According to HSE03, a neutral copper-on-platinum antisite defect (next to 8 Al, 1 Cu and 2 Pt) in triclinic Pt4Cu2Al9 (space group P-1, #2) (supercell size: 30 atoms) has a N(E) within ~0.4 eV of E_F of 0.191 states/eV per atom. According to HSE06, Mn substituting for V in ZnV2O4 (space group I41/amd) (1 in 8) (remark: doubtful: the cell isn't fully relaxed) has a substitution energy of 2.23 eV. At the HSE06 level, gallium on the iron site in a sheet of Fe2NiTe2 (1/8 substitution) shows a N(E) within ~0.4 eV of E_F of 0.213 states/eV per atom, a spin polarization near E_F of 17.57 % and a maximum local spin moment of 3.245 Bohr magnetons. At the r²SCAN level, orthorhombic ordered Ta0.25Nb0.75N (space group Imm2, #44) shows a cell length a of 2.950 Å, a unit cell dimension b of 11.52 Å and a lattice parameter c of 5.109 Å. According to HSE06, a (010)-oriented monoclinic LaMoO4 surface (space group C2/c, #15) (17.2 Å thin film) (remark: doubtful: it includes the strain energy of another functional's geometry) has a surface energy γ of 0.72 J/m². At the r²SCAN level, Ge substituting for Si (site 1 of 5) in CoNi4Si10 (space group C2/m) (1 in 30) shows a N(E) within ~0.4 eV of E_F of 0.205 states/eV per atom. At the GGA-PBEsol level, the (100) surface of MgScHf (space group P4/nmm) (9.5 Å film) shows a N(E) within ~0.2 eV of E_F of 1.225 states/eV per atom. According to GGA-PBEsol, a (100)-oriented tetragonal SrAu2ZnSn surface (space group I-4m2, #119) (11.0 Å thin film) has a N(E) within ~0.2 eV of E_F of 0.453 states/eV per atom.